α-cristobalite SiO2(101) with 4.9 F per nm², surface F atom (bonded to Si, and to Al of the adsorbate; 0.4 Å below the adsorbate-free surface's top heavy atom) beside intact adsorbed AlCl3, coverage 0.61 per nm² | PBEsol ΔSCF on r2SCAN+rVV10 geometries (remark: its lab check passed, but had no case like this) | fluorine 1s ionisation energy referred to the adsorbate-free surface's vacuum level after calibration against a single measured line: 694.54 eV
diamond cubic Si (Fd-3m), In on Si's site next to Sn on Si's site, charge 0, spin 1/2, about C3v symmetry, nucleus: Si with 4 Si at 2.35 to 2.36 Å, 5.86 Å from the atom with the most spin, mean of 3 alike | DD-PBE0 on HSE06 geometries | Voronoi spin population of the atom: 0.015 electrons
MoCl5 adsorbate on the clean (110) surface of tungsten, molecularly adsorbed at 0.88 per nm² | r2SCAN+rVV10 (remark: this method missed its lab check; at best metastable, as a reacted form is lower in r2SCAN+rVV10) | adsorption energy (negative if bound): -6.56 eV
Si0.5Ge0.5(100)-(2×1) with the dangling bond of every dimer atom saturated by one H, Hf atom (bonded to H and 4 Br) of intact adsorbed HfBr4, surface coverage 0.82 nm⁻² | HSE06 ΔSCF on r2SCAN+rVV10 geometries (remark: its lab check passed, but had no case like this; one random arrangement of the alloy; its calibration, in a metal, may not carry over; less sure, as electrons probably drifted into a level that the hole pulls down; less sure for a transition metal in a compound) | hafnium 4f7/2 ionisation energy referred to the adsorbate-free surface's vacuum level after calibration against a single measured line: 22.13 eV
amorphous InGaZnO4 with a low mass density of 5.24 g cm⁻³, Ga atom (bonded to 3 O and 1 H; to 4 O without the defect; 1.74 Å from the defect) at an O vacancy holding two H (charge +2; as one H on metal and a hydroxyl; the missing O was bonded to 2 Ga and 2 Zn; nearest metals Ga at 1.8 Å, Ga at 1.9 Å, Zn at 2.6 Å, Zn at 3.4 Å and Zn at 3.6 Å) | r²SCAN (remark: such values missed their lab check; a learned potential made the glass; includes a lasting rearrangement of the glass) | ⁷¹Ga C_Q: 23.5 MHz | η (EFG): 0.78
uncovered (0001) face of ruthenium, band of the skeletal bend at N bonded to two C, Hf and Ru (the lower in wavenumber of 2 such; one mode per cell) at the reacting site after the step Hf(NMe2)4 → Hf(NMe2)3* + NMe2*, cell area 1.0 nm² | rev-vdW-DF2 (remark: such values missed their lab check in r2SCAN+rVV10; the product may have lower forms) | harmonic frequency: 410 1/cm
a-InZnO (In:Zn = 1:3), O atom (neighbours Zn at 2.00 Å (which has 5 O), In at 2.03 Å (5 O), In at 2.05 Å (4 O); 2.31 Å from the defect) at an O vacancy (charge +2; the missing O was bonded to 2 In and 2 Zn; nearest metals In at 2.1 Å, Zn at 2.6 Å, Zn at 2.6 Å, In at 2.7 Å and Zn at 3.2 Å) | HSE06 on r2SCAN geometries (remark: such values missed their lab check; a learned potential made the glass; includes a lasting rearrangement of the glass) | ¹⁷O quadrupole coupling constant (C_Q): 2.78 MHz | η (EFG): 0.70
bare Co(0001) surface with adsorbed ethanethiol, molecularly adsorbed at 1.19 per nm² | r2SCAN+rVV10 (remark: at best metastable, as a reacted form is lower in r2SCAN+rVV10) | shortest bond from adsorbate S to surface Co: 2.19 Å | largest S-C bond length change, adsorbed minus free molecule: 0.018 Å | largest S-H bond length change, adsorbed minus free molecule: 0.018 Å
adsorbed SiF2I on Si-terminated Mo5Si3(110) | optB88-vdW//rev-vdW-DF2 (remark: the same calculation in rev-vdW-DF2 missed its lab check) | formation energy ΔE_f with respect to gaseous HF, SiH4, HI and H2: -4.39 eV
4H-SiC (P63mc) doped with 7.6×10²⁰ cm⁻³ Ga (1.56% of the Si sublattice), dopants: neutral and periodic, site: hexagonal, neighbors: 4 C, lattice: undoped r2SCAN, site symmetry: 3m, SOC: off | LAK on r2SCAN geometries (remark: not checked against measurements; another form is close in energy, and other methods may prefer it) | E_V − E_F: 0.114 eV | CBM position above E_F: 3.070 eV
gas-phase reaction e + C3H6 → CH3CCH2 + H⁺ + 2e, parent molecule: propene | PBE0-D3(BJ)//ωB97X-D3(BJ) | reaction threshold energy from thermochemistry at 0 K: 18.03 eV
the reaction EtCpH* → (EtCp)* + H* on Ir(111), EtCpH: 1-ethylcyclopentadiene | RPBE//rev-vdW-DF2 (remark: not checked against measurements) | ΔE_rxn (species adsorbed separately): -0.32 eV
F at the Cu(111)/Ru(0001) coincidence interface, 1 solute per 0.72 nm², 13:12 surface unit cell match, twist angle 16.1°, Ru strain -2.7% and -2.7% | r²SCAN (remark: this method missed its lab check; an idealized interface, with no sites tried inside the Ru; the conductor would break within itself first) | solute-induced change in the work of separation per solute atom in the Rice-Wang model, solute on the Ru side after fracture (negative = embrittling): -1.83 eV | change in ideal work of separation per area, solute remaining on the Ru surface: -0.41 J/m^2
Sn-substituted wurtzite Zn0.67Mg0.33O (cation-site fraction 2.08%) with compensating cation vacancies (cation-site fraction 2.08%), unstressed single-domain crystal, disorder represented by a single Zn30Mg16SnO48 quasirandom cell | LDA (remark: the same calculation in r2SCAN+rVV10 missed its lab check; uncertain, as one strain is very soft; linear only in small strains) | d31: -32.6 pm/V | d15: -10.4 pm/V
amorphous Al2O3 film surface with an areal OH density of 7.2/nm², reaction O-H* + MoO2Cl2 → O-MoO2Cl* + HCl at a full inhibitor layer of tris(dimethylamino)(methyl)silane (bound by SiMe(NMe2)3 + H* → SiC5H15N2* + C2H7N; 1.8 per nm²), less one molecule per cell,, surface cell area 1.11 nm², p = 10 Pa | transition-state theory on HSE06-D3(BJ)//r2SCAN+rVV10 (remark: not checked against measurements; one patch of a glass that a learned potential made; other bonds change too; the slab has a lower form; with estimated vibrations) | log10 of the net turnover frequency in s⁻¹ at 250 °C, neglecting competing reactions: 4.2 | log10 of the net turnover frequency in s⁻¹ at 400 °C, neglecting competing reactions: 4.2 | log10 of the net turnover frequency in s⁻¹ at 550 °C, neglecting competing reactions: 4.1
cleavage of the Si–H bond in Si(SiH3)2(OH)-H (Si cluster model) by aqueous OH⁻, with 3 extra explicit water molecules and 1 M etchant, via an associative route | r2SCAN-D4/SMD//B3LYP-D4 (remark: this method missed its lab check; the change with temperature is unreliable) | log10 of the Eyring rate constant per bond (s⁻¹) at 80 °C and 1 M etchant: 4.3